First-principles data

Sc2InPuO8 (Cmmm) was studied in r2SCAN, where its nearest neighbours (Pu–O) equals 1.97 Å, its nearest neighbours (Sc–O) equals 2.02 Å and its nearest neighbours (In–O) equals 2.06 Å. Within r²SCAN+rVV10, AuTe₂F (Cm) is found to have a states at the Fermi level per eV per atom of its element (Au 5d) of 0.015, a states at the Fermi level per eV per atom of its element (Te 5s) of 0.004, a states at the Fermi level per eV per atom of its element (Te 5p) of 0.051 and a states at the Fermi level per eV per atom of its element (F 2p) of 0.003. Within r²SCAN+rVV10, RbInThCl₆ (P3̄1c) is found to have a nearest neighbours (Th–Cl) of 2.69 Å, a nearest neighbours (In–Cl) of 3.16 Å and a nearest neighbours (Rb–Cl) of 3.28 Å. Ba₄TeSe₃ (I4/mmm) was studied in r²SCAN+rVV10, where its shear modulus equals 22.1 GPa, its Young's modulus equals 55.5 GPa, its Poisson ratio equals 0.26, its density equals 5.00 g/cm³, its hydrostatic bulk modulus equals 38.1 GPa and its universal anisotropy index equals 1.2. Pd₁₅AuSn₄ (P4/mmm) was studied in r2SCAN, where its reflectance (450 nm) equals 60 %, its reflectance (550 nm) equals 65 %, its reflectance (633 nm) equals 64 % and its reflectance (650 nm) equals 64 %. Within HSE06, KLiAl₂Cl₈ (R3̄) is found to have a theoretical band gap of 6.95 eV. Within r2SCAN, NiPd₅ (R32) is found to have a field gradient Vzz (Ni) of 4.79 ×10²¹ V/m², a field gradient's asymmetry (Ni) of 0.00, a quadrupole coupling size (Ni) of 18.8 MHz and a highest NQR line (Ni) of 9.38 MHz. Within r²SCAN+rVV10, Ba₂Pt₄Bi₃Sb (P4̄m2) is found to have a volume of 25.6 Å³ per atom. Within r2SCAN, ZrNbGe₂Sb₂ (P4mm) is found to have a permittivity at 633 nm (ε1) of 21 and a permittivity at 633 nm (ε2) of 20. Within r2SCAN, beta-gadolinium dihydride is found to have a permittivity at 633 nm (ε1) of 1.9 and a permittivity at 633 nm (ε2) of 3.2. Co₂GeAs (P2₁/c) was studied in r2SCAN, where its colour CIELAB (L*) equals 74, its colour CIELAB (a*) equals 3, its colour CIELAB (b*) equals 5 and its colour CIELAB (C*) equals 6. NbVCrMn (F4̄3m) was studied in r2SCAN, where its energy of formation equals 0.02 eV per atom. Na₂NdDyS₄ (P2/m) was studied in HSE06 (remark: 4f levels left out), where its theoretical least direct gap equals 3.11 eV. La₂Rh₄Ge₃Bi (P4̄m2) was studied in r2SCAN, where its states at Fermi level with spin-orbit coupling equals 0.47 per eV per atom. Y₂ZrPd₅Al₂ (P4/mbm) was studied in r2SCAN, where its electrons per atom (filled shells, Al 3p) equals 2.2 and its band centre from the Fermi level (filled shells, Al 3p) equals -3.30 eV. RbLiHfO₃ (Cmcm) was studied in r2SCAN, where its electron density of states mass equals 2.5 m_e, its effective density of conduction states at 300 K equals 9.8e+19 per cm³, its distance to the next conduction band equals 1.20 eV, its hole mass equals 4.4 m_e, its hole density of states mass equals 18 m_e and its effective density of valence states at 300 K equals 2e+21 per cm³.